Crystal & Space group & Functional & Mean distance d$_{avg}$ of the 6 nearest atoms from the Zn site [Å] \\
\hline
In$_2$ZnCl$_4$ & C2/m & r2SCAN+rVV10 & 2.462 \\
ZnCdPbMgTe$_4$ & P2/m & r2SCAN & 3.049 \\
Zn$_6$Se$_2$Te$_3$S & C2 & PBEsol & 2.747 \\
Zn$_4$SSe$_2$Te & C2/m & r2SCAN & 2.704 \\
Mg2SSe4TeZn4 & C2/m & r2SCAN & 2.696 \\
SnZnPbMgTe$_4$ & P2/m & r2SCAN & 2.927 \\
ZnNbI$_4$ & C2/m & r2SCAN+D3(BJ) & 2.877 \\
Y$_2$ZnF$_8$ & C2/m & HSE06 & 2.026 \\